Compound & Symmetry & Case & Theory & Remark & Surface energy per unit area [J/m2] & measured \\
\hline
Ru2PAs & Pmn21 & (100) surface, 8.0 Å film & GGA-PBE & doubtful: it includes the strain energy of another functional's geometry & 1.43 & - \\
Th$_2$Al (101) & No. 140 & 11.2 Å film & r2SCAN meta-GGA & - & 1.31 & - \\
TaNiSi2 & Pmn21 & (100) surface, 6.1 Å film & GGA-PBE & - & 1.19 & - \\
LaTaN$_2$O (110) & No. 69 & 5.6 Å film & MACE-MPA-0 (machine-learned potential) & - & 0.97 & - \\
Cu & Fm-3m & (001) surface, 8.9 Å film & r2SCAN meta-GGA & doubtful: it includes the strain energy of another functional's geometry & 1.70 & Cu (Fm-3m): mean surface energy 1.78 J/m² \\
RuCuAl$_4$ (100) & No. 97 & 11.9 Å film & vdW-DF-C09 & doubtful: it includes the strain energy of another functional's geometry & 2.05 & - \\
γ-CuTi-type ZrAg (100) & - & 5.2 Å film & DFT-LDA & doubtful: it includes the strain energy of another functional's geometry & 1.95 & - \\
zinc blende ZnS (110) & No. 216 & 5.7 Å film & GGA-PBEsol & - & 0.57 & - \\
matlockite-type BaFCl & P4/nmm & (100) surface, 8.9 Å film & DFT-LDA & doubtful: it includes the strain energy of another functional's geometry & 0.52 & - \\
ordered W$_{0.5}$Mo$_{0.5}$ (100) & No. 65 & 6.3 Å film & rVV10 & doubtful: it includes the strain energy of another functional's geometry & 3.86 & - \\
Sc$_2$InY$_2$N$_5$ (010) & No. 71 & 7.0 Å film & DFT-LDA & doubtful: it includes the strain energy of another functional's geometry & 1.30 & - \\
HfNbCN (110) & No. 123 & 9.0 Å film & PET-OMAD-S (machine-learned potential) & - & 1.44 & - \\